DFT results

formula, symmetry, system, method, remark, specific surface energy [J/m2]
trigonal CdSe3Zn2 (11-20), "P3m1, #156", 6.1 Å film, r²SCAN, -, 0.4
tetragonal Mg2Pd (100), "I4/mcm, #140", 12.6 Å film, r²SCAN+SOC, doubtful: it includes the strain energy of another functional's geometry, 1.3
orthorhombic GeO8TiZr2 (100), "Cmmm, #65", 9.9 Å film, PBEsol, -, 1.0
tetragonal AuIn3Zr4 (110), "P4/mmm, #123", 6.6 Å film, r²SCAN+D3(BJ), -, 1.6